r2SCAN meta-GGA run on amorphous In-Ga-Zn oxide (In:Ga:Zn = 2:1:1), O atom (bonded to 1 In, 1 Ga and 1 Zn; to 1 In, 2 Ga and 1 Zn without the defect; 2.36 Å from the defect) at an O vacancy holding one H (charge -1; as H on metal; the missing O was bonded to 1 In and 2 Ga; nearest metals Ga at 1.9 Å, Ga at 2.0 Å, In at 2.3 Å, In at 3.0 Å and Zn at 3.5 Å) (remark: such values missed their lab check; a learned potential made the glass; it may ionize in a larger cell; metals trap two of the electrons, and in HSE06 such forms are almost never as stable as charge +1) finished: quadrupole coupling C_Q of ¹⁷O = 4.27 MHz, field-gradient asymmetry η = 0.18
PBE0-D3(BJ)/SMD//B3LYP-D4 run on Ti-O bond breaking by acid hydrolysis (H₃O⁺, aqueous) in the Ti(OH)F₂-OTi(OH)₃ cluster model of TiO₂, hydrolytic pathway, 1 M etchant, 3 added explicit waters (remark: this method missed its lab check; the metal has fewer neighbors than in many solids, so may react far more easily than its film; the metal may hold too few waters; ωB97M-V's barriers on metals are below measured ones; forms with a further bridge, which can be much lower, were left out) finished: Gibbs energy barrier at 25 °C (largest rise from the reactants or any minimum reached first) = 43.9 kJ/mol, log10 of the Eyring rate per bond in s⁻¹ (25 °C, 1 mol/L of etchant) = 5.1
r²SCAN+rVV10 run on amorphous Al₂O₃ with a surface F coverage of 7.2 nm⁻², etch step HCl(g) → Cl (on 1 Al) + H (on 1 O), with the surface's O-Al and O-Al parted (HCl splitting its H-Cl bond, starting over Al and O), simulation cell of 1.11 nm² (remark: a surface atom is also pulled from its site; one patch of a glass that a learned potential made; the surface is metastable, as it has a lower form) finished: zero-point correction to the reaction energy (from the separated reactants to the product) = 0.13 eV
r²SCAN+rVV10 run on α-cristobalite SiO₂(101) slab bearing 4.9 single silanols (≡Si-OH) per square nanometer of surface, band of the twist of CH2 bonded to C and N (2 modes per cell) at the reacting site after the step O-H* + SiMe3(NEt2) → O-SiMe2(NEt2)* + CH4, in-plane cell area of 1.6 nm² (remark: such values missed their lab check in r2SCAN+rVV10; the product may have lower forms) finished: harmonic wavenumber of the band's lowest mode = 1331 cm-1, harmonic wavenumber of the band's highest mode = 1354 cm-1
r2SCAN meta-GGA run on a-InGaZnO (In:Ga:Zn = 5:1:3), O atom (bonded to 2 In and 2 Zn; 2.39 Å from the defect) at interstitial H (charge -1; as a hydroxyl; nearest metals In at 2.5 Å, In at 2.5 Å, Zn at 2.5 Å, In at 2.6 Å and In at 2.7 Å) (remark: not checked against measurements; a learned potential made the glass; it may ionize in a larger cell; metals trap two of the electrons, and in HSE06 such forms are almost never as stable as charge +1; includes a lasting rearrangement of the glass; without the cell's charged background, about 0.2 eV higher per unit of positive charge; with the core hole its sign may differ) finished: initial-state O 1s binding-energy shift (relative to its element's mean in the defect-free film) = -0.20 eV, initial-state O 1s binding-energy shift (relative to the same atom without the defect) = -0.14 eV
harmonic transition-state theory on rev-vdW-DF2 run on SiH₂I₂(ads) → SiHI₂(ads) + H(ads) on C54-TiSi₂(131) (Si/Ti termination, a < b < c) (remark: this method missed its lab check on barriers; an adsorbate has partly split; it probably has a faster way to split) finished: log10 of the forward rate constant in s⁻¹ (200 °C) = 10.3, log10 of the forward rate constant in s⁻¹ (300 °C) = 10.8, log10 of the forward rate constant in s⁻¹ (400 °C) = 11.2
r²SCAN+rVV10 run on Ge(111):H (1 H per top Ge), etch step (*Ge)SiH2(OH) + HF(g) → *GeH + SiH2F(OH)(g) (HF breaking the last Si-Ge back bond), simulation cell of 1.25 nm² finished: length of the new Ge-H bond in the product = 1.54 Å
r²SCAN+rVV10//rev-vdW-DF2 run on reaction 2 Mo2N(s) + N2H4(g) → 4 MoN(s) + 2 H2(g) (remark: not checked against measurements) finished: electronic reaction energy = -2.53 eV, reaction free energy with each gas at 1 bar (200 °C) = -3.21 eV, reaction free energy with each gas at 1 bar (300 °C) = -3.26 eV, reaction free energy with each gas at 1 bar (400 °C) = -3.31 eV